First-principles data

PBEsol predicts that Fe3Co4Ni2Si3 [P-3m1] has a DOS within ~0.4 eV of EF of 0.896 states/eV per atom, a spin polarization ratio near the Fermi energy of -50.68 % and a max. atomic spin moment ms of 2.736 μB.